DFT results

Nb2SiC [P63/mmc, #194] by r²SCAN → main component V_zz of the EFG tensor at Nb 0.19 ×10²¹ V/m², asymmetry parameter η of the Nb EFG tensor 0.00, absolute value of the nuclear quadrupole coupling constant of niobium 1.43 MHz, highest pure quadrupole resonance frequency of niobium 0.239 MHz, main component V_zz of the EFG tensor at Si -5.18 ×10²¹ V/m², asymmetry parameter η of the Si EFG tensor 0.00
LaNi2Ga3 [P6/mmm, #191] by r²SCAN → volume per atom 16.5 A^3/atom
wurtzite cadmium selenide [P63mc, #186] by r2SCAN+rVV10 → average Bader volume per Cd atom 22.1 Å3, average Bader volume per Se atom 34.7 Å3
HfTaCAs [P-6m2, #187] by r²SCAN → incompressibility 210 GPa
aluminum oxyfluoride [P21/c, #14] by r²SCAN → shear modulus G 58.2 GPa, E 151 GPa, Poisson's ratio 0.29, crystal density 3.24 g/cc, B 103 GPa, A_U 1.5
KN3O4 [P21/c] by r²SCAN → B/G ratio 2.15, longitudinal elastic wave velocity (v_l) 3.67 km/s, S-wave velocity V_S 1.97 km/s, Debye velocity 2.20 km/s, Θ_D 275 K, amorphous limit of the lattice thermal conductivity 0.75 W/m-K
La12Ga5Al [Immm, #71] by r²SCAN → plasma energy ħω_p 1.40 eV, square root of the mean-square Fermi velocity 1.68 ×10⁵ m/s, ρ_0λ product 46.9 ×10⁻¹⁶ Ω m², minimum plasma frequency 1.31 eV, ħω_p (max) 1.51 eV, product of bulk resistivity and mean free path (ρ_0λ) along the optimal axis 41.3 ×10⁻¹⁶ Ω m²
Cs3Hg2NiF9 [P-3m1, #164] by r2SCAN+U shifted to the HSE06 gap → long-wavelength index of refraction 1.67, optical permittivity ε_opt 2.79, 589 nm refractive index 1.70, Δn (long-wavelength limit) 0.002, Δn at 589 nm 0.002, constringence 36
KAuPaTe3 [Cmcm] by r2SCAN+rVV10 shifted to the HSE06 gap → long-wavelength index of refraction 2.75, optical permittivity ε_opt 7.56, 589 nm refractive index 3.01, Δn (long-wavelength limit) 0.245, Δn at 589 nm 0.262, energy at which direct absorption first reaches 1 per micrometre 1.75 eV
YNpCl6 [C2, #5] by r2SCAN+rVV10 → E_above_hull 88 meV/atom, cohesive energy per atom 4.67 eV atom⁻¹, crystal density 3.58 g/cc, formation energy E_f calculated with spin–orbit coupling (SOC) -2.498 eV atom⁻¹
LaZrGa3 [Cmcm] by r²SCAN → E_f -0.69 eV atom⁻¹
Gd2PtAl6Si4 [R-3m] by r²SCAN → mean Bader charge on gadolinium atoms 1.52 e, mean Bader charge on platinum atoms -4.41 e, mean Bader charge on aluminum atoms 1.89 e, mean Bader charge on silicon atoms -2.49 e